Computed values

r²SCAN run on Mg5MnS6 (space group C2/m) finished: harmonic average of the effective mass of holes over crystal directions = 0.642 m_e, maximum site-projected spin moment = 4.434 Bohr magnetons
rVV10 run on C6Cl2N2S4 (space group P2_1/c), under an applied pressure of 6 GPa (remark: doubtful) finished: harmonic average of the effective mass of holes over crystal directions = 1.010 m_e
PBEsol run on LiCa2AgCl6 (space group R3), under an applied pressure of 1 GPa (remark: doubtful) finished: harmonic average of the effective mass of holes over crystal directions = 3.417 m_e
r2SCAN+D3(BJ) run on S (sulfur) (space group P2_1/c) (remark: doubtful) finished: harmonic average of the effective mass of holes over crystal directions = 1.612 m_e
PBEsol+D3 run on Mg2Sn2P3As (space group C2) finished: harmonic average of the effective mass of holes over crystal directions = 0.226 m_e
GLLB-SC run on C8H18N2O4 (space group C2/m), under an applied pressure of 4 GPa finished: harmonic average of the effective mass of holes over crystal directions = 1.503 m_e
PBEsol run on GaAl3B2N6 (space group P3m1) finished: harmonic average of the effective mass of holes over crystal directions = 0.825 m_e
r²SCAN run on MgAg2SnS4 (space group I-42m) finished: harmonic average of the effective mass of holes over crystal directions = 0.470 m_e
HISS run on MnGe4Se5 (space group I4) (remark: not the ground state) finished: harmonic average of the effective mass of holes over crystal directions = 0.293 m_e, maximum site-projected spin moment = 4.672 Bohr magnetons
GFN1-xTB (tight binding) run on SnGe4Si7 (space group Cm) (remark: doubtful: the gap is so narrow that the bands may be inverted) finished: harmonic average of the effective mass of holes over crystal directions = 0.246 m_e
HSE06+D3(BJ) run on C4H4GaI3N2 (space group P-1), (001)-plane biaxial strain: +1.6%, cell clamped out of plane (remark: doubtful) finished: harmonic average of the effective mass of holes over crystal directions = 2.112 m_e
GLLB-SC run on ZrTiSnS6 (space group R3) finished: harmonic average of the effective mass of holes over crystal directions = 0.914 m_e
r2SCAN+D3(BJ) run on La2GeCl2 (space group R-3m), +1.6% biaxial strain in the (0001) plane finished: harmonic average of the effective mass of holes over crystal directions = 0.874 m_e, E_strained − E_unstrained = 4.136 meV atom⁻¹, half-trace of the in-plane stress tensor (compression negative) = 1.408 GPa
LDA run on Pb2Mg2SSe3 (space group P4mm), +3% biaxial strain in the (110) plane finished: harmonic average of the effective mass of holes over crystal directions = 0.260 m_e, E_strained − E_unstrained = 17.87 meV atom⁻¹, half-trace of the in-plane stress tensor (compression negative) = 3.682 GPa
PBEsol run on half-Heusler TiCoAs (space group F-43m) (remark: doubtful) finished: harmonic average of the effective mass of holes over crystal directions = 1.349 m_e
TM run on In2GeS5 (space group P1) finished: harmonic average of the effective mass of holes over crystal directions = 0.874 m_e
HSEsol+SOC run on Ba2Si3O8 (dibarium trisilicate) (space group P2_1), (001) biaxial strain, ε = +1.5% (remark: doubtful) finished: harmonic average of the effective mass of holes over crystal directions = 4.843 m_e
MS0 run on C5H12N2S (space group P21/c), at 2 GPa finished: harmonic average of the effective mass of holes over crystal directions = 3.242 m_e
r²SCAN run on Nb3VO8F4 (space group Pmm2) finished: harmonic average of the effective mass of holes over crystal directions = 1.609 m_e
PBEsol run on AcInOSe2 (space group P4/nmm), on the lattice of AcInOS2 (remark: doubtful: the gap is so narrow that the bands may be inverted) finished: harmonic average of the effective mass of holes over crystal directions = 0.411 m_e
AK13 run on Li2MnSiSe4 (space group I-42m) (remark: doubtful) finished: harmonic average of the effective mass of holes over crystal directions = 2.196 m_e
r²SCAN run on Pb2ZnS3 (space group Amm2) finished: harmonic average of the effective mass of holes over crystal directions = 0.570 m_e
r²SCAN run on HfSnGe2O8 (space group C2/m) finished: harmonic average of the effective mass of holes over crystal directions = 1.513 m_e, arithmetic mean of the Voigt and Reuss shear moduli = 121.2 GPa, polycrystalline Young's modulus (Hill) = 310.6 GPa, Poisson's ratio (Hill) = 0.281, aggregate compressional wave velocity V_P = 7.385 km s⁻¹
PBEsol run on MgZnNa4Si2Se8 (space group Amm2), under an applied pressure of 1 GPa (remark: doubtful) finished: harmonic average of the effective mass of holes over crystal directions = 0.973 m_e
r²SCAN run on Pb2ScBiO6 (space group Fm-3m) (remark: doubtful) finished: harmonic average of the effective mass of holes over crystal directions = 1.566 m_e
r²SCAN run on Ba3ZrTi2O9 (space group Pmm2), under an applied pressure of 3 GPa (remark: doubtful) finished: harmonic average of the effective mass of holes over crystal directions = 1.322 m_e
r²SCAN run on Cs2YBiS4 (space group P2/m) finished: harmonic average of the effective mass of holes over crystal directions = 0.534 m_e, arithmetic mean of the Voigt and Reuss shear moduli = 25.12 GPa, polycrystalline Young's modulus (Hill) = 63.11 GPa, Poisson's ratio (Hill) = 0.256, aggregate compressional wave velocity V_P = 4.001 km s⁻¹
optB88-vdW run on ZnAs2F12 (space group P-1), under an applied pressure of 6 GPa (remark: doubtful) finished: harmonic average of the effective mass of holes over crystal directions = 3.849 m_e
mTASK run on CsNa2TaSe3O (space group Cm), at 3 GPa (remark: doubtful) finished: harmonic average of the effective mass of holes over crystal directions = 1.328 m_e
LDA run on Al4TeSe5 (space group C2) finished: harmonic average of the effective mass of holes over crystal directions = 1.025 m_e
r²SCAN run on Cd3HgZn4Se8 (space group R3m), at 4.5 GPa finished: harmonic average of the effective mass of holes over crystal directions = 0.333 m_e
r²SCAN run on KScS2 (space group P6_3/mmc) finished: harmonic average of the effective mass of holes over crystal directions = 0.602 m_e